[PBEsol] PdPtNi2 in P4/mmm: longitudinal speed of sound in a polycrystal = 5.076 km/s, transverse speed of sound in a polycrystal = 2.591 km/s, elastic Debye temperature = 370.3 K
[PET-MAD-S 1.6+D3(BJ) (machine-learned potential)] TaRuP in F-43m: longitudinal speed of sound in a polycrystal = 5.638 km/s, transverse speed of sound in a polycrystal = 2.761 km/s, elastic Debye temperature = 362.9 K